DFT results

Formula & Space group & Case & Theory & Remark & E(ε) − E(0) [meV atom⁻¹] \\
\hline
Au & Fm-3m & -1.5% biaxial strain in the (111) plane & r2SCAN+rVV10 & doubtful & 2.528 \\